Task: estimate the DFT-r2SCAN result for Ni3Ir2 (R-3m).
Answer: field gradient Vzz (Ir) 6.24 ×10²¹ V/m², field gradient's asymmetry (Ir) 0.00, quadrupole coupling size (Ir) 123 MHz and highest NQR line (Ir) 61.6 MHz

Task: estimate the DFT-r2SCAN result for CaIrZn2 (Cmcm).
Answer: field gradient Vzz (Ir) 3.07 ×10²¹ V/m² and field gradient's asymmetry (Ir) 0.80

Q: What does DFT-r2SCAN give for BaPtAuZn2 (I4mm)?
A: The field gradient Vzz (Pt) is -11.5 ×10²¹ V/m² and the field gradient's asymmetry (Pt) is 0.00.

Task: estimate the DFT-r2SCAN result for V3IrPt2 (P4/mmm).
Answer: field gradient Vzz (Ir) 7.16 ×10²¹ V/m², field gradient's asymmetry (Ir) 0.00, quadrupole coupling size (Ir) 141 MHz and highest NQR line (Ir) 70.6 MHz

Task: estimate the DFT-r2SCAN result for Ag5AuGa2 (Immm).
Answer: field gradient Vzz (Au) -11.5 ×10²¹ V/m², field gradient's asymmetry (Au) 0.26, quadrupole coupling size (Au) 152 MHz and highest NQR line (Au) 76.7 MHz

Q: What does DFT-r2SCAN give for CrNi6Au (P4/mmm)?
A: The field gradient Vzz (Au) is -1.98 ×10²¹ V/m² and the field gradient's asymmetry (Au) is 0.00.

Q: What does DFT-r2SCAN give for LuCoIr2B2 (Cmmm)?
A: The field gradient Vzz (Ir) is 21.3 ×10²¹ V/m², the field gradient's asymmetry (Ir) is 0.51, the quadrupole coupling size (Ir) is 420 MHz and the highest NQR line (Ir) is 219 MHz.

Q: What does r2SCAN+rVV10 give for C10H17AuCuN6O (P-1)?
A: The field gradient Vzz (Au) is 65.3 ×10²¹ V/m² and the field gradient's asymmetry (Au) is 0.02.

Q: What does DFT-r2SCAN give for CrFe2Ir9 (P4/mmm)?
A: The field gradient Vzz (Fe) is 0.15 ×10²¹ V/m².

Task: estimate the r2SCAN+rVV10 result for KOsCl6 (R-3).
Answer: field gradient Vzz (Os) 1.26 ×10²¹ V/m² and field gradient's asymmetry (Os) 0.00

Task: estimate the DFT-r2SCAN result for Mg2Ir2Ga (Immm).
Answer: field gradient Vzz (Ir) -39.2 ×10²¹ V/m² and field gradient's asymmetry (Ir) 0.25

Task: estimate the r2SCAN+rVV10 result for CsHgInI4 (P2_1/m).
Answer: field gradient Vzz (Hg) 3.26 ×10²¹ V/m² and field gradient's asymmetry (Hg) 0.32

Task: estimate the DFT-r2SCAN result for CaPtAgAl5 (Imm2).
Answer: field gradient Vzz (Pt) 1.61 ×10²¹ V/m² and field gradient's asymmetry (Pt) 0.87

Q: What does DFT-r2SCAN give for Nb6PdAu (Cmmm)?
A: The field gradient Vzz (Au) is 5.31 ×10²¹ V/m² and the field gradient's asymmetry (Au) is 0.47.

Q: What does r2SCAN+rVV10 give for Ba2IrZnN (P4/mmm)?
A: The field gradient Vzz (Ir) is -55.5 ×10²¹ V/m² and the field gradient's asymmetry (Ir) is 0.00.

Q: What does DFT-r2SCAN give for Co6RhPt (P-6m2)?
A: The field gradient Vzz (Pt) is 0.58 ×10²¹ V/m² and the field gradient's asymmetry (Pt) is 0.00.